r2SCAN+rVV10 with HSE06 band edges run on film of cubic Ag(111) on trigonal SrMg₂As₂(0001) (remark: this method failed a lab check: a barrier's change between two metals on one substrate) finished: φBn = 0.977 eV, φBp = 0.881 eV